DFT-PBEsol run on ZrPtSi (P63mc), Cu substituting for Pt, 1 in 12 finished: substitution energy E_sub = 1.6 eV
DFT (LDA) run on α-PbO2-type SnO2 (Pbcn), Cu substituting for Sn, 1 in 16 finished: total magnetic moment per cell = 0.998 Bohr magnetons, maximum local spin moment = 0.393 Bohr magnetons